Calculated properties

Compound; Symmetry; System; Theory; Local magnetic moment on Fe in the most stable configuration [Bohr magnetons]
hexagonal NbSi2; P6_222; iron diffusion by exchange with a vacancy, substitutional on the Nb site, paired with V_Nb; optB86b-vdW on r2SCAN geometries; 0